Calculations on a neutral vacant titanium site (site 1 of 3) in Ti₅Pt₅Ge₂Si₃ (space group No. 44) (30-atom supercell, elemental reference states) with HSE06 (remark: doubtful: it includes the strain energy of another functional's geometry) yield a defect formation enthalpy ΔH_f of 5.23 eV.